DFT results

| Crystal | Symmetry | Functional | Computed minimum direct energy gap [eV] |
|---|---|---|---|
| CuAgGe2N2O2 | Pm | DFT-PBEsol | 1.433 |